DFT results

We ran HSE06 on the sulfur–tantalum complex (S_O–Ta_Hf) in m-HfO₂ (charge -1, spin 1, on the O site with 3 Hf at a mean 2.08 Å, about C1 symmetry, nucleus: Ta with 6 O at 2.14 to 2.24 Å and 1 S at 2.33 Å, part of the defect and with the most spin) (remark: transition-metal guests' couplings missed their lab check; much of the isotropic part may be the PAW potential's error; the PAW potential made test molecules' isotropic parts too large; the orbital term is left out, and may be large; the isotropic part lacks core polarization; in a test radical the isotropic part was over 25% off the all-electron value) and found that its smallest-magnitude principal value of the ¹⁸¹Ta hyperfine coupling tensor is -336 MHz, its intermediate-magnitude principal value of the ¹⁸¹Ta hyperfine coupling tensor is -397 MHz and its ¹⁸¹Ta hyperfine tensor principal value of largest magnitude is -399 MHz.
We ran PBEsol at r²SCAN's lattice on Al on Si's site next to S on O's site in alpha-quartz SiO2 [P3221] (charge +1, C1 symmetry) (remark: the structure may be metastable in r2SCAN) and found that its mean Al–O distance (defect Al to 2 O neighbours) is 1.697 Å.